DFT results

Ga1 N1, Fe-Mg pair (Fe_Ga–Mg_Ga), charge -1, spin 5/2, about Cs symmetry, nucleus: Ga with 4 N at 1.94 to 1.95 Å, 3.18 Å from the atom with the most spin
functional: PBEsol on HSE06 geometries
⁶⁹Ga quadrupole coupling constant: -1.43 MHz
site spin magnetisation (Voronoi-cell integration): 0.013 electrons